ScPt2Zn [I4/mmm], neutral Zn-on-Sc antisite, 32-atom cell, from the pure elements by MACE-MPA-0 (machine-learned potential) → formation energy 1.8 eV